Computed values

rhombohedral CdSnPAs (R3m, no. 160) by GGA-PBEsol → unit-cell parameter a 4.247 Å, c-axis length 20.61 Å, ρ_calc 5.215 g/cm^3, ⟨dNN⟩ 2.567 Å, shortest P–X distance (X in the first shell) 2.598 Å, longest P–neighbour distance in the first coordination sphere 2.646 Å
tetragonal NiPdGe (P4/nmm, no. 129) by GGA-PBEsol (remark: doubtful) → density of states N(E) averaged over approximately EF ± 0.2 eV 0.154 states/eV per atom
trigonal VSSe (P3m1, no. 156) by PBE+D3(BJ) → bulk modulus B 43 GPa
trigonal RbAu3Se2 (P-3m1, no. 164) by vdW-DF-cx (remark: doubtful: it relaxed to a cell whose proportions differ from the given one's by over 8%) → calculated smallest valence-to-conduction band gap at the same k-point 1.844 eV
SnO (Pmn21) by PBE+D3(BJ) → minimum optical phonon frequency ω_min at the Γ point (imaginary modes negative) 95.77 cm^-1
trigonal B3NP2 (P3m1, no. 156) by GFN1-xTB (tight binding) → cell volume per atom 10.0 Å3/atom
orthorhombic NaOH (Pbcm, no. 57) by SevenNet-0 (machine-learned potential) → bulk modulus B 39 GPa
Sc3PO7 (R3m) by MACE-MPA-0 (machine-learned potential) → bulk modulus B 112 GPa